With r2SCAN+rVV10, we obtain for a palladium substitutional on aluminum (Pd_{Al}) in In3AlAs4 [P-43m] (ordered alloy) a Bader charge of the Pd atom in charge state +2 of -0.06 e.
With HSE06 on r2SCAN geometries, we obtain for zinc on the gallium site at the undissociated screw dislocation in GaAs [F-43m] (Burgers vector 1/2⟨110⟩, line along ⟨110⟩, core structure: glide set, reconstructed with a double period, one defect per 16.0 Å of line) (remark: the same calculation in r2SCAN missed its lab check in Si) an Eb to the dislocation (Eb > 0 attractive), EF − E_VBM = 0.17 eV of 0.97 eV and an Eb to the dislocation (Eb > 0 attractive), EF − E_VBM = 1.16 eV of 0.26 eV.
With LDA, we obtain for Sc:HfO2 in the antipolar Pbca phase, 6.25 cation% Sc, with compensating V_O on 1.56% of O sites (in-plane cell vectors of the polar phase's (111) plane scaled by -1% biaxial strain, own orientation of lowest energy, one special quasi-random Hf30Sc2O63 cell) (remark: not checked against measurements) a relative energy (polar Pca2_1 film = 0) of -18.7 meV per formula unit.
With r2SCAN, we obtain for a gold substitutional on zirconium (Au_{Zr}) in monoclinic ZrO2 (net spin moment: 1 μB for charge -4, 0 μB for charge -5) (remark: it has rearranged away from the named sites; one charge is never the lowest (negative U); an unsure charge correction; such barriers missed their lab check, and real ones can be far lower) a classical electron-capture energy barrier from the crossing of the configuration-coordinate curves, initial charge -4 of 0.03 eV and a Marcus electron-capture barrier, q = -4 of 0.01 eV.
Calculations on the Ni_5 cluster on the clean wurtzite ZnO(10-10) surface (no reaction with the surface) with rev-vdW-DF2 (remark: the same calculation in r2SCAN+rVV10 missed its lab check) yield a flat-lying to heaped or upright conversion energy of -0.30 eV.
Calculations on O-site N near the a-HfO2/a-InGaZn4O7 interface (a-InGaZn4O7 side, 0.2 Å from interface 2, local coordination 2 Hf + 1 Zn) with HSE06 (remark: one site in one model; one charge is only metastable; the glass itself may hold the carrier; this method missed its lab check) yield a trap energy ET − EV for the +1/0 transition, with respect to the a-InGaZn4O7 valence band of 2.51 eV, a depth of the (+1/0) defect level below the conduction band edge of amorphous InGaZn4O7 of -0.04 eV, a trap energy ET − EV for the +1/0 transition, with respect to the a-HfO2 valence band of 2.53 eV, a depth of the (+1/0) defect level below the conduction band edge of amorphous HfO2 of 3.02 eV, a trap energy ET − EV for the 0/-1 transition, with respect to the a-InGaZn4O7 valence band of 2.66 eV and a depth of the (0/-1) defect level below the conduction band edge of amorphous InGaZn4O7 of -0.19 eV.
Calculations on a single W adatom on Ru(0001) with 0.25 ML Au substituted into the top layer with r2SCAN+rVV10 (remark: the slab's magnetism may be an artefact; the added element's arrangement is assumed) yield an adatom–Ru bond length (shortest) at the most stable site of 2.33 Å, a Δz from the clean surface's topmost atom, at the most stable binding site of 1.36 Å, a Bader partial charge at the energetically preferred site of 0.59 e and a magnitude of the Hirshfeld atomic spin population N↑ − N↓ of the adatom at the minimum-energy site of 0.00 μ_B.
Calculations on Al–Cl bond cleavage in adsorbed Al(N(CH3)2)Cl to give adsorbed Al(N(CH3)2) and Cl on Al/Ru-terminated RuAl(110) with rev-vdW-DF2 (remark: this method missed its lab check) yield an activation energy from the adsorbed reactant of 0.26 eV.
Calculations on a Ni adatom on bare MgO(100) with r2SCAN+rVV10 (remark: this method missed its lab check on barriers; the search for paths was incomplete; assumes that the spin changes freely along the path) yield an adatom migration barrier for hopping in the most favorable direction of 0.337 eV.
With optB88-vdW//rev-vdW-DF2, we obtain for the decomposition of the SiH adsorbate to H and Si adatoms on rhodium (100) (remark: the same calculation in rev-vdW-DF2 missed its lab check; the saddle is mainly another motion than the bond's breaking) an activation energy from the adsorbed reactant of 0.57 eV.
With rev-vdW-DF2, we obtain for Si/Ti-terminated C54-TiSi2(131) with one Ti atom at 2.8 Å depth replaced by Br (a < b < c setting, Br relaxes off-site) (remark: a host atom moved far off its site; metastable, as a structure with a displaced host atom lies over 1 eV lower) a vertical position of Br above the clean surface's outermost atoms of -1.92 Å, a shift of Br from its lattice site of 0.94 Å, a shortest Br–Si distance of 2.45 Å, a shortest Br–Ti distance of 2.51 Å, a Bader effective charge of Br of -0.64 e and a largest atomic displacement in the host lattice of 1.20 Å.
Calculations on a pair of substitutional tungsten (replacing molybdenum) and interstitial nitrogen atoms in Mo [Im-3m] (108-site cell, d_pair = 2.17 Å, 4 host neighbors in common, CN(N–Mo) = 5) with r2SCAN (remark: not checked against measurements) yield a binding energy (positive for attraction) of -0.105 eV.
Calculations on Au on Ga's site in zinc-blende GaP [F-43m] (charge +1, spin 3/2, about Td symmetry, nucleus: P with 4 Ga at 2.36 Å, 9.74 Å from the atom with the most spin, mean of 12 alike) with DD-PBE0 on HSE06 geometries (remark: the ground state is unsure; the isotropic part lacks core polarization) yield an isotropic hfcc a(³¹P) of 2.79 MHz and a ³¹P anisotropic hyperfine coupling constant b (A∥ = a + 2b) of 1.14 MHz.
Calculations on a HfSSe/SnS2 van der Waals bilayer in AbC AbC stacking, upper HfSSe layer with S facing SnS2, Se facing vacuum and Hf in between (stacking written from the bottom layer up, anion sites capitalized, lattice mismatch fully accommodated by strain) with optB86b-vdW (remark: not checked against measurements) yield an out-of-plane potential difference (top minus bottom, in vacuum) of 63.7 mV, an ω_shear (rigid layers) of 17.4 cm-1 and a LB mode frequency (rigid-layer approximation) of 31.8 cm-1.
With r2SCAN+rVV10, we obtain for the reaction Si-O + CH3OH → Si-OCH3 + H-O of one molecule with one Si-O bond in amorphous SiOCN (hydrogen content 11 at.%, cell composition Si40O40N18C10H14) (initial state with the molecule next to one 1.63 Å bond chosen for a low-lying TS, where the attacked Si has 4 O neighbors and the leaving O has 2 Si, at 144° to that bond) (remark: the glass is a bond-switching model) a q_Bader(attacked Si) of 3.26 e, a q_Bader(leaving O) of -1.63 e, a Bader effective charge of the O atom originating from the molecule of -1.18 e and a Bader charge q(H) of the transferred atom of 0.62 e.
Calculations on an O vacancy holding one H (charge 0; as H on metal; the missing O was bonded to 3 Ga; nearest metals Ga at 1.6 Å, Ga at 1.9 Å, Ga at 2.3 Å, In at 3.3 Å and In at 3.7 Å) in a-InGaO (In:Ga = 1:2) with HSE06 (remark: not checked against measurements; a learned potential made the glass; it may ionize in a larger cell) yield a ΔE vs. the mean of the q+1 and q−1 charge states (state q never stable if ΔE > 0) of 1.54 eV.
With PBEsol, we obtain for the band of the symmetric C-H stretch of CH3 bonded to Si (2 modes per cell) at the reacting site after the step SiMe3Cl → SiMe3* + Cl* on α-Al2O3(0001) surface without adsorbates (simulation cell of 1.4 nm²) (remark: other bonds also changed, which the equation doesn't show; the product may have lower forms) an average interatomic distance in the bonds that stretch of 1.104 Å.
With r2SCAN+rVV10, we obtain for a bilayer of SnSSe (S-Sn-Se from the bottom) on SnSSe (Se-Sn-S from the bottom) with its upper layer shifted 7/12 of the cell's long diagonal from AcB BaC stacking (sites lettered from the bottom, anions in capitals, AcB CbA is at 1/3) (remark: not checked against measurements) a stacking energy relative to AcB CbA of -0.78 meV per unit cell and a spacing of the atomic planes bounding the van der Waals gap of 3.070 Å.
Calculations on a surface Cu atom (bonded to 9 Cu, and to Sb of the adsorbate; level with the adsorbate-free surface's top heavy atom) beside reacted SbH3 (split into H2Sb (on Cu) and H (on Cu)) on bare Cu(111) (coverage 1.14 per nm²) with r2SCAN on r2SCAN+rVV10 geometries (remark: other products may be lower) yield a Bader effective charge of copper in the ground state of -0.08 e and a QTAIM charge of Cu in the presence of the core hole, including the hole's charge of 0.43 e.
Calculations on the wet-etch reaction in which aqueous F⁻ breaks the Si-Si bond of silicon modeled as a SiF3-SiH2OH cluster (explicit solvation by 3 further H2O, 1 mol dm⁻³ etchant, by an associative mechanism) with B3LYP-D4/C-PCM (remark: this method missed its lab check) yield a free-energy increase ΔG at 25 °C between the two states identified by ωB97M-V as setting the barrier of 94.6 kJ/mol.
Calculations on an N atom (in NH; bonded to H, and to C and Si of the surface) of reacted atomic N (turned into CH3N (with CH3 from the slab, on Si)) on amorphous SiO2 with 4.1 Si-CH3 per nm² (coverage 0.69 per nm²) with r2SCAN ΔSCF on r2SCAN+rVV10 geometries (remark: not checked against measurements; one small patch, and a learned potential made the glass; other products may be lower) yield a N 1s binding energy shift relative to N bonded to 3 H in gas-phase NH3 of -1.35 eV, an initial-state contribution to the nitrogen 1s chemical shift from nitrogen with 3 bonded hydrogen neighbours in NH3 vapour of 0.72 eV and a screening term in ΔEB(N 1s) relative to N bound to 3 H in NH3(g) of -2.07 eV.
With r2SCAN on r2SCAN+rVV10 geometries, we obtain for an F atom (bonded to Mo, and to Ti of the surface; F-Mo 2.06 Å, F-surface Ti 2.03 Å) of intact adsorbed MoF6 on hydroxylated anatase TiO2(001), with 4.7 terminal OH per nm² (coverage 0.78 per nm²) (remark: the real surface's full reconstruction is left out; at best metastable, as a reacted form is lower) a Bader effective charge of fluorine in the ground state of -0.67 e, a QTAIM charge of F in the presence of the core hole, including the hole's charge of 0.00 e and an increase in the adsorbate's Bader electron population with the core hole (an overestimate of the charge transfer) of 0.22.
With r2SCAN, we obtain for an O atom (bonded to 3 In and 1 Zn; 3.58 Å from the defect) at interstitial H (charge -1; as a hydroxyl; nearest metals Zn at 2.5 Å, Zn at 2.6 Å, Ga at 2.7 Å, In at 2.9 Å and Zn at 3.0 Å) in amorphous In-Ga-Zn oxide (In:Ga:Zn = 1:1:2) (remark: such values missed their lab check; a learned potential made the glass; metals trap two of the electrons, and in HSE06 such forms are almost never as stable as charge +1; includes a lasting rearrangement of the glass) an oxygen-17 quadrupolar coupling C_Q of -2.84 MHz and a quadrupole asymmetry parameter η of 0.46.
With r2SCAN, we obtain for Ba on Hf's site next to S on O's site in monoclinic HfO2 [P21/c] (in its lowest form at each charge) (remark: not checked against measurements) a relaxation volume ΔV_rel of the -2 charge state, Fermi energy at the valence band edge of 23.1 Å^3, a relaxation volume at charge -2, Fermi level at the bottom of the conduction band of 21.4 Å^3, a sensitivity of the defect formation energy to biaxial tensile strain in the (001) plane, charge state -2, electron chemical potential at the VBM of -665 meV/% and a linear coefficient of E_f(ε) for uniaxial stress in the [100] direction, ε > 0 in tension, charge state -2, εF at the VBM of -191 meV/%.
With transition-state theory on RPBE, we obtain for a single Au adatom at a close-packed step of Ni(100) (remark: the same calculation in r2SCAN+rVV10 missed its lab check on barriers) a rate constant k(25 °C) per path for hops along the step's lower edge of 5.6e+08 s⁻¹, a rate constant k(100 °C) per path for hops along the step's lower edge of 2.9e+09 s⁻¹, a rate constant k(250 °C) per path for hops along the step's lower edge of 1.8e+10 s⁻¹ and a rate constant k(400 °C) per path for hops along the step's lower edge of 5.1e+10 s⁻¹.
Calculations on an In atom (bonded to 6 O at 2.12 to 2.32 Å) in a-InGaO (In:Ga = 2:1) (pristine, quenched model 7) with r2SCAN (remark: such values missed their lab check, which had only other elements; a learned potential made the glass; the sign means little, as η is near 1) yield a ¹¹⁵In quadrupole coupling C_Q (eQV_zz/h) of -188 MHz and a quadrupole asymmetry parameter η of 0.93.
With rev-vdW-DF2, we obtain for the reaction SiH3Cl* → SiH3* + Cl* on Si-terminated IrSi(011) (axes b < a < c) precovered with 7.6 Si per nm² (1.57 nm² cell) (remark: not checked against measurements; the surface itself rearranges) a ΔE_rxn (species adsorbed separately) of -0.91 eV.
Calculations on a fluorine substitutional on carbon adjacent to a carbon vacancy defect (F_{C}–Vac_{C}) in 4H-SiC [P63mc] (both on k sites of C, spin moment 0 μB in charge state +3 and 1 μB in charge state +2, metastable in charge state +3) with HSE06 + one-dimensional multiphonon theory (remark: from an extrapolated curve; other routes probably dominate; such values missed their lab check badly, and real capture can be far faster) yield a direct nonradiative multiphonon electron capture cross section at room temperature, initial charge state +3 of 5.5e-22 cm², a direct nonradiative multiphonon electron capture cross section at T = 150 K, initial charge state +3 of 1.5e-22 cm², a direct nonradiative multiphonon electron capture cross section at T = 450 K, initial charge state +3 of 3.7e-21 cm², a direct multiphonon electron capture coefficient at room temperature for the defect in charge state +3 of 1.1e-14 cm³/s and an activation energy of the electron capture cross-section near 300 K, charge state +3 of 0.09 eV.
With r2SCAN, we obtain for a Zn atom (neighbours O at 1.93, 1.96, 1.99 and 2.04 Å; nearest metal Ga at 2.97 Å; 2.04 Å from the defect) at an O vacancy (charge +2; the missing O was bonded to 1 In and 2 Zn; nearest metals Zn at 2.0 Å, In at 2.2 Å, Zn at 2.4 Å, Ga at 2.7 Å and Ga at 2.7 Å) in glassy InGaZnO4 (remark: such values missed their lab check; a learned potential made the glass) a ⁶⁷Zn quadrupole coupling C_Q (eQV_zz/h) of 23.3 MHz and a quadrupole asymmetry parameter η of 0.42.
With ωB97X-D3(BJ), we obtain for gaseous La(NH2)(OiPr)2⁻ (doublet, anion of: amidodiisopropoxolanthanum) a stockholder (Hirshfeld) charge on La of 0.24 e, a Hirshfeld charge on the NH2 ligand of -0.38 e, a Hirshfeld charge on each isopropoxo ligand of -0.42 e, a Hirshfeld spin on La of 0.95, a Hirshfeld-integrated spin density on the amide (NH2) ligand of 0.01 and a Hirshfeld spin population on each isopropoxo ligand of 0.02.
With PBEsol on r2SCAN geometries, we obtain for Sb migration by the vacancy mechanism in OsAl [Pm-3m] (on Os's site, paired with a vacancy of Os) (remark: the same calculation in r2SCAN missed its lab check; an upper bound) an activation energy for diffusion with a frozen-in vacancy concentration of 2.95 eV.
With r2SCAN, we obtain for substitutional carbon adjacent to substitutional nitrogen (C_{Ge}–N_{Ge}) in Ge (lowest-energy configuration for each charge state) a relaxation volume ΔV_rel of the -2 charge state, Fermi energy at the valence band edge of -13.0 Å^3, a relaxation volume at charge -2, Fermi level at the bottom of the conduction band of -27.9 Å^3, a (dE_f/dε_∥)_min over orientations, (001) biaxial strain, tension positive, q = -2, EF = E_VBM of 6 meV/%, a (dE_f/dε_∥)_max over orientations, (001) biaxial strain, tension positive, q = -2, EF = E_VBM of 186 meV/%, a strain derivative of the defect formation energy for uniaxial stress along [110] (tensile strain positive), charge state -2, EF at the VBM, minimum over defect orientations of -45 meV/% and a max ∂E_form/∂ε for [110] uniaxial stress, tension positive, maximum taken over orientations, charge state q = -2, εF = VBM of 166 meV/%.